DFT-r2SCAN predicts that TlKO2 (R-3m) has a net magnetization of 0.00 μB/atom.
r²SCAN+D4 predicts that ScOBr (C2/m) has an electron effective mass of 2.84 m₀.
r²SCAN+rVV10 predicts that TaCu2CsSe4 (Ama2) has a bulk modulus B of 25 GPa.
DFT-HSE06 gives β-HfNBr (R-3m) a theoretical minimum direct band gap of 3.48 eV.
PBEsol, harmonic predicts that Cs2AgYBr6 (Fm-3m) has a lowest cell-doubling zone-boundary phonon frequency from PBEsol (imaginary frequencies given as negative) of -13 1/cm, a highest Γ-point phonon frequency without LO-TO splitting (PBEsol) of 195 1/cm, an upper edge of the PBEsol phonon spectrum of 226 1/cm, a GGA-PBEsol frequency of the leading phonon instability (negative, 0 if absent) of -16 1/cm, a lowest Γ-point optical phonon frequency (PBEsol, negative if imaginary) of -16 1/cm and a wavenumber of the octahedral tilting phonon calculated with the PBEsol functional (negative when imaginary) of -16 1/cm.
DFT-r2SCAN gives Zr2SnC MAX phase (P63/mmc) a net magnetization of 0.00 μB/atom.
DFT-HSE06 gives B8 BeSe a formation energy from the elements of -0.39 eV atom⁻¹.
a calculation of effective masses (r²SCAN on HSE06's structure, without spin-orbit coupling) predicts that InNaO2 (R-3m) has a ⟨mh*⟩ (r²SCAN) of 2.94 m₀, a DOS effective mass of electrons mde of 0.30 m₀, a minimum directional electron effective mass of 0.29 m₀, an effective electron mass mn* in the direction of largest mass of 0.36 m₀, an energy separation to the next conduction band at the CBM of 3.98 eV and a hole DOS mass of 11.23 m₀.